First-principles data

r2SCAN+U shifted to the HSE06 gap predicts that weberite-type F7FeMgNa2 has a photon energy at which the direct absorption coefficient reaches 1 μm⁻¹ of 5.41 eV, a calculated offset of the absorption onset above the band gap of 0.04 eV, a photon energy at which the direct absorption coefficient reaches 10 μm⁻¹ of 6.39 eV, an optical absorption coefficient for vertical transitions at a wavelength of 589 nm of 0.00 per μm and a theoretical maximum power conversion efficiency of a 0.5 μm thick solar cell from direct absorption of 0.0 %.

r2SCAN meta-GGA gives MgPd2Al2 intermetallic [P4/mbm] a magnitude of the Pd quadrupole coupling constant of 133 MHz, a highest pure quadrupole resonance frequency of palladium of 39.8 MHz, a V_zz(Al) of -1.31 ×10²¹ V/m², a η of the EFG at Al of 0.51, a magnitude of the Al quadrupole coupling constant of 4.64 MHz and a highest pure quadrupole resonance frequency of aluminum of 1.33 MHz.

r2SCAN meta-GGA predicts that MgMn2S4 (magnesium manganese sulfide) [I41/amd] has a mean Bader charge on magnesium atoms of 1.67 e, a mean Bader charge on manganese atoms of 1.37 e and a mean Bader charge on sulfur atoms of -1.10 e.

r2SCAN+rVV10 predicts that Cs3NaBe2Cl8 (cesium sodium beryllium chloride) [P-3m1] has an effective mass of electrons of 0.41 mₑ.

r2SCAN meta-GGA predicts that La3NiAl4 intermetallic [Pmmn] has a N(E_F) of 0.64 per eV per atom.

r2SCAN+U+rVV10 gives KCaFeCl5 (potassium calcium iron chloride) [C2/c] a maximum local spin magnetic moment μ_spin within a sphere of 3.51 Bohr magnetons.

r2SCAN meta-GGA gives Sc2CoGaC (scandium cobalt gallium carbide) [P4/mmm] an imaginary part of the dielectric constant due to interband transitions at 3 eV of 13 and an imaginary part of the dielectric constant due to interband transitions at 5 eV of 7.5.

r2SCAN meta-GGA predicts that Zr3Co2Au [P4/mmm] has an elastic stiffness constant C11 of 194 GPa, an elastic stiffness constant C12 of 96.5 GPa, an elastic stiffness constant C13 of 111 GPa, an elastic stiffness constant C33 of 202 GPa, an elastic stiffness constant C44 of 56.6 GPa and an elastic stiffness constant C66 of 50.5 GPa.